Simulation summary

At the r2SCAN level, BaAlSn3 (Pnma) shows a volume of 30 Å³ per atom. According to HSE06, Ni3IrO6 (R3, no. 146) has a largest atomic moment of 1.64 μB and a magnetisation of 0.35 T.